Simulation summary

According to vdW-DF-cx, ScZr2Au3Al3 (Amm2) has a computed energy gap of 0.00 eV.

According to DFT-r2SCAN, Ba₂ZnAsSb (Cmc2₁) (in the Sr₂ZnAsSb lattice) has a computed energy gap of 0.23 eV.

According to revTPSS, Mg₂Pb₃Se₃S₂ (Imm2) has a computed energy gap of 0.72 eV.

At the DFT-PBEsol level, the magnesium mercury zinc selenide Mg₃HgZnSe₅ (R3m) shows a computed energy gap of 0.64 eV.

According to DFT-HSE06, the cesium beryllium arsenide CsBe₄As₃ (P4/mmm) (uniaxially strained by +3% along [001]) has a computed energy gap of 1.05 eV.

According to DFT-PBEsol, the Ca-Pd-Pt-Zn compound Ca₄Pd₃PtZn₂ (C2) has a computed energy gap of 0.00 eV.

According to AM05, the cesium lanthanum indium chloride CsLaIn₂Cl₆ (R3) has a computed energy gap of 3.23 eV.

According to DFT-PBEsol, ScTaRu (Pmmm) (on the lattice of HfScRu) has a computed energy gap of 0.00 eV.